{"compound": "In4P3As", "space_group": "I212121", "method": "GFN1-xTB (tight binding)", "K0 [GPa]": 63}
{"compound": "Al₈Au₃CuCa", "space_group": "C2/m, No. 12", "method": "MACE-MPA-0 (machine-learned potential)", "K0 [GPa]": 100}
{"compound": "NiPd₂CoFe₂Mn₂", "space_group": "Fmmm, No. 69", "method": "MACE-MPA-0 (machine-learned potential)", "K0 [GPa]": 149}
{"compound": "Ba5Se4Te", "space_group": "Immm", "method": "MACE-MPA-0 (machine-learned potential)", "K0 [GPa]": 37}
{"compound": "Al₄Au₃Rh₃Fe₂", "space_group": "I4/mmm, No. 139", "method": "MACE-MPA-0 (machine-learned potential)", "remark": "doubtful: it relaxed to a cell whose proportions differ from the given one's by over 8%", "K0 [GPa]": 164}
{"compound": "Mo₆NbTaTi", "space_group": "Fmm2, No. 42", "method": "SevenNet-0 (machine-learned potential)", "K0 [GPa]": 207}
{"compound": "ordered Ta₁.₅Nb₂.₅Si₃", "space_group": "Amm2, No. 38", "method": "SevenNet-l3i5 (machine-learned potential)", "K0 [GPa]": 180}
{"compound": "Co₃Rh", "space_group": "P4/mmm, No. 123", "method": "DFT-PBEsol", "K0 [GPa]": 234}
{"compound": "ordered Si₀.₅Ge₀.₅S₂", "space_group": "P2₁, No. 4", "method": "PET-MAD-S 1.6+D3(BJ) (machine-learned potential)", "K0 [GPa]": 17}
{"compound": "Y2Ni2O5", "space_group": "P42/m", "method": "DFT-r2SCAN", "K0 [GPa]": 174}
{"compound": "Ni₂SnSe₂S", "space_group": "C2/m, No. 12", "method": "DFT-r2SCAN", "K0 [GPa]": 64}
{"compound": "Nb5Ni", "space_group": "Cmmm", "method": "DFT-PBEsol", "K0 [GPa]": 189}
{"compound": "NiCoPdPt₃Si₆", "space_group": "Pm, No. 6", "method": "DFT-PBEsol", "K0 [GPa]": 198}
{"compound": "SnSc₃Zr₃Mg", "space_group": "Pm, No. 6", "method": "DFT-PBEsol", "K0 [GPa]": 79}
{"compound": "HfSc₂SiO₇", "space_group": "Cm, No. 8", "method": "MACE-MPA-0 (machine-learned potential)", "K0 [GPa]": 121}
{"compound": "CuNi₂Co", "space_group": "P4/mmm, No. 123", "method": "DFT-r2SCAN", "K0 [GPa]": 200}
{"compound": "thallium antimony telluride", "space_group": "C2/m, No. 12", "method": "DFT-r2SCAN", "K0 [GPa]": 33}
{"compound": "YLaNa₂TeS₃", "space_group": "Pm, No. 6", "method": "PET-OMat-S (machine-learned potential)", "K0 [GPa]": 34}
{"compound": "Al₃GaP₂Sb₂", "space_group": "Cm, No. 8", "method": "DFT-PBEsol", "K0 [GPa]": 66}
{"compound": "W₇Ta", "space_group": "Pm3̄, No. 200", "method": "SevenNet-0 (machine-learned potential)", "K0 [GPa]": 306}
{"compound": "K3ScTa2O9", "space_group": "P-3m1", "method": "DFT-HSE06", "K0 [GPa]": 150}
{"compound": "Mo2RhNi", "space_group": "I4/mmm", "method": "DFT (LDA)", "K0 [GPa]": 298}
{"compound": "Ir₁₂V₃Sc", "space_group": "Im3̄m, No. 229", "method": "PET-OMat-S (machine-learned potential)", "K0 [GPa]": 289}
{"compound": "MgCd2Zn3Se6", "space_group": "Cm", "method": "DFT-PBEsol", "K0 [GPa]": 56}
{"compound": "PdIr₂Y₃", "space_group": "Cmmm, No. 65", "method": "DFT-HSE06", "K0 [GPa]": 122}
{"compound": "CdAg₂GeTeS₃", "space_group": "P1, No. 1", "method": "PET-OMat-S (machine-learned potential)", "K0 [GPa]": 44}
{"compound": "Pb₆AgZnLa₁₀", "space_group": "P3̄1m, No. 162", "method": "DFT-PBEsol", "K0 [GPa]": 51}
{"compound": "AlZr₃N", "space_group": "Cmcm, No. 63", "method": "DFT-PBEsol", "K0 [GPa]": 144}
{"compound": "TaRb₃S₂Se₂", "space_group": "Fmm2, No. 42", "method": "DFT-r2SCAN", "K0 [GPa]": 16}
{"compound": "PdCo₅", "space_group": "P3̄m1, No. 164", "method": "PET-OMat-S (machine-learned potential)", "K0 [GPa]": 178}
{"compound": "Sn₂AuNi", "space_group": "Pmmn, No. 59", "method": "DFT-PBEsol", "K0 [GPa]": 99}
{"compound": "CdZn₂O₃", "space_group": "Cmc2₁, No. 36", "method": "DFT-PBEsol", "K0 [GPa]": 131}